RPBE//r²SCAN+rVV10 predicts that the reaction As(CH3)3(g) → As(CH3)2* + CH3* (dissociative adsorption; As(CH3)2 goes to the As atom and CH3 to the Ga atom) at two bonded surface atoms (bare Ga and bare As) on clean GaAs(110) surface (1.35 nm² surface cell) (remark: r2SCAN+rVV10 missed its lab check on barriers; a higher saddle may lie on the way; a lower path may exist) has a ΔE‡ (from the adsorbed state) of 2.35 eV, a relative energy of the transition state (zero = separated reactants) of 2.18 eV and a reverse activation energy of 2.07 eV. r²SCAN+rVV10 gives the band of the O-H stretch of weakly hydrogen-bonded OH bonded to Si (the lower in wavenumber of 2 such; one mode per cell) at the reacting site before the step O-SiMe3* + AlMe2(OiPr) → O-AlMe(OiPr)* + SiMe4 (earlier: SiMe3(NMe2) binds at O-H and loses NMe2 as HNMe2) on α-cristobalite SiO2(101) with 4.9 single silanols per nm² (1.6 nm² cell) (remark: such values missed their lab check in r2SCAN+rVV10; rough for a hydrogen-bonded group) a 0→1 transition wavenumber (Morse oscillator estimate) of 3497 1/cm. r²SCAN+rVV10 gives one NH3 molecule in GeS2 glass (remark: not checked against measurements; a learned potential made the glass) a binding energy at the deepest site in the host (free gas as zero, negative if bound, median across 5 cells) of -1.26 eV and a ZPE-corrected solution energy at the most stable site (relative to the free gas, negative if bound, median of 5 cells) of -1.13 eV. r²SCAN on r²SCAN+rVV10 geometries gives a surface Co atom (bonded to 9 Co, and to Cl of the adsorbate; 0.1 Å above the adsorbate-free surface's top heavy atom; one of 4 alike) beside intact adsorbed MoOCl4 on bare Co(0001) (coverage 1.19 per nm²) (remark: at best metastable, as a reacted form is lower) a ground-state Bader charge of Co of 0.10 e, a net Bader charge of the core-ionized cobalt atom, core-hole charge included of -0.01 e, a local spin magnetic moment on Co in the ground state of 1.87 Bohr magnetons and a site-resolved Co spin moment after core-hole creation of 0.53 Bohr magnetons. RPBE//rev-vdW-DF2 gives Ru(hfac)2(CO)2 adsorbed on Ru(0001) precovered with 12.6 Si per nm² (1.59 nm² cell, hfac: hexafluoroacetylacetonate) (remark: the same calculation in rev-vdW-DF2 missed its lab check on clean surfaces; an adsorbed state may be short-lived; the layer has a lower arrangement that the search missed; the search may have missed a lower arrangement of the layer) an E_ad (negative = bound) of 1.00 eV. HSE06 predicts that the Au_Nb defect in B-Nb2O5 has a d_min(Au–O), q = 0 of 1.95 Å, an off-center distance of the Au dopant, charge state 0 of 0.23 Å, a d_min(Au–O), q = -2 of 1.96 Å, an off-center distance of the Au dopant, charge state -2 of 0.19 Å, a d_min(Au–O), q = -3 of 2.07 Å and an off-center distance of the Au dopant, charge state -3 of 0.12 Å. ωB97M-V//ωB97X-D3(BJ) gives the gas-phase reaction in which the acetylacetonate complex Ir(acac)(CO) oxidatively adds GeH4 to afford IrH(GeH3)(acac)(CO) (acac: acetylacetonate) (remark: this method missed its lab check on transition metals' reaction enthalpies) a H(products) − H(reactants) at 298 K of -234.1 kJ/mol, a ΔG of reaction at 100 °C and 1 bar of -181.3 kJ/mol, a ΔG of reaction at 200 °C and 1 bar of -166.5 kJ/mol, a ΔG of reaction at 300 °C and 1 bar of -151.9 kJ/mol and a ΔG of reaction at 400 °C and 1 bar of -137.3 kJ/mol. r²SCAN on r²SCAN+rVV10 geometries gives a C atom (bonded to O and Co, and to N of the surface) of intact adsorbed CoCp(CO)2 on GaN(10-10) (clean surface) (areal coverage of 1.01 per square nanometer) (remark: less sure, as electrons probably drifted into a level that the hole pulls down) a net Bader charge of the core-ionized carbon atom, core-hole charge included of 0.20 e and a number of electrons gained by the adsorbate on core-hole formation from Bader analysis, which overestimates the charge transfer of 0.92.